DFT-r2SCAN run on Cu3Nb2O8 (space group No. 2), element: O finished: average screening-induced shift of the oxygen 1s level = 1.01 eV
DFT-r2SCAN run on MgTeO4 (space group P21/c), element: O finished: average screening-induced shift of the oxygen 1s level = 1.90 eV